Computed values

PET-MAD-S 1.6 (machine-learned potential) run on cadmium zinc sulfide Cd4ZnS5 in R3m (remark: without LO-TO splitting) finished: highest optical phonon frequency at Γ = 328 1/cm
SevenNet-0 (machine-learned potential) run on Ag2CuSn intermetallic in Fm-3m (remark: without LO-TO splitting) finished: highest optical phonon frequency at Γ = 129 1/cm
MACE-MPA-0 (machine-learned potential) run on Zr3Pt4Sb2As2 in I-42m (remark: without LO-TO splitting) finished: highest optical phonon frequency at Γ = 211 1/cm
DFT (PBEsol) run on cubic perovskite BaSiO3 in Pm-3m (remark: without LO-TO splitting) finished: highest optical phonon frequency at Γ = 512 1/cm
PET-OMat-S (machine-learned potential) run on TaTiSn2Se8 in C2/m (remark: without LO-TO splitting) finished: highest optical phonon frequency at Γ = 238 1/cm
HSE06 hybrid DFT run on LaYNi4Ga2 intermetallic in P-6m2 (remark: without LO-TO splitting) finished: highest optical phonon frequency at Γ = 236 1/cm
DFT (PBEsol) run on rutile SnO2 in P42/mnm (remark: without LO-TO splitting) finished: highest optical phonon frequency at Γ = 733 1/cm [measured: highest zone-centre phonon = 776 cm⁻¹ (rutile, B2g Raman)]
DFT (PBEsol) run on KCNTe in Pbcm (remark: without LO-TO splitting) finished: highest optical phonon frequency at Γ = 2037 1/cm
MACE-MPA-0 (machine-learned potential) run on Sb8O8Te3S in P4/mmm (remark: without LO-TO splitting) finished: highest optical phonon frequency at Γ = 417 1/cm
DFT (PBEsol) run on tin tantalum zirconium oxide Sn2TaZrO6 in R3m (remark: without LO-TO splitting) finished: highest optical phonon frequency at Γ = 751 1/cm
PET-OMAD-S (machine-learned potential) run on Ca2Cu5Al2 in P4/mmm (remark: without LO-TO splitting) finished: highest optical phonon frequency at Γ = 324 1/cm
r2SCAN+D3(BJ) run on CCl3F3Si in C2/m, under 1.5 GPa pressure (remark: without LO-TO splitting) finished: highest optical phonon frequency at Γ = 1208 1/cm
rev-vdW-DF2 run on Ca2PbI6 in P-31m (remark: without LO-TO splitting) finished: highest optical phonon frequency at Γ = 187 1/cm
DFT (PBEsol) run on TaHfW2 in Fm-3m (remark: without LO-TO splitting) finished: highest optical phonon frequency at Γ = 181 1/cm
DFT-LDA run on C24H12B2N4S4 in P-1, under 2 GPa pressure (remark: without LO-TO splitting) finished: highest optical phonon frequency at Γ = 3176 1/cm
PET-OMAD-S (machine-learned potential) run on PbSi6C3Ge4 in Imm2 (remark: without LO-TO splitting) finished: highest optical phonon frequency at Γ = 884 1/cm